Simulation summary

When orthorhombic Cd1 Cu1 O4 Pb2 (Pmm2) (P = 6 GPa) is calculated with LDA (remark: doubtful), the cell volume per atom is 13 A^3/atom.
We ran PBEsol on orthorhombic Ga1 N4 Sc2 Y1 (Pmmm) and found that its bulk modulus is 198 GPa.
When orthorhombic Ag1 Co1 Pt1 Ru1 (Pmmm) (P = 3 GPa) is calculated with PBEsol, the longest center-to-vertex distance in the Ru coordination polyhedron is 2.726 Å and the volume change is -1.524 %.
We ran r2SCAN on GeSb2SeTe3 (R3m) (+2.4% uniaxial strain along [0001]) and found that its calculated bandgap is 0.0 eV.
We ran PBE on Ga2SbAs (Pmm2) (+2% biaxial strain in the (001) plane) and found that its strain energy is 5.397 meV per atom and its mean in-plane normal stress in the tension-positive convention is 1.657 GPa.
We ran r2SCAN on PdPt3Ge4 (Pm) (on the lattice of Ni3PdGe4) and found that its density of states N(E) averaged over approximately E_F ± 0.2 eV is 0.226 states/eV per atom.
When Ta5Nb3C8 (R3m) (-0.75% uniaxial strain along [0001]) is calculated with PBE, the calculated bandgap is 0.0 eV.
When monoclinic In2 N4 Sc1 Y1 (Cm) ((100)-plane biaxial strain: +1%) is calculated with r2SCAN, the longest center-to-vertex distance in the N coordination polyhedron is 2.413 Å and the strain along the (100) plane normal is -0.516 %.
We ran LDA on rhombohedral Fe1 La1 S3 (R3m) (P = 6 GPa) and found that its total magnetic moment per atom is 0.0 μB/atom.
We ran PBEsol on HfZr (R-3m) (at 3 GPa) and found that its density of states N(E) averaged over approximately E_F ± 0.2 eV is 1.408 states/eV per atom, its ⟨v_F⟩ is 4.885 10⁵ m/s and its enthalpy relative to the P-6m2 phase is 53.74 meV per atom.
We ran SevenNet-l3i5 (machine-learned potential) on monoclinic Al1 Ga1 In2 Mg2 O8 (Pm) (+3% strain along [001], no Poisson relaxation) and found that its strain energy is 7.376 meV per atom and its tension-positive uniaxial stress is 6.537 GPa.
We ran LDA on PdNiIn2 (P21/m) and found that its ΔE_f is -0.3 eV/atom.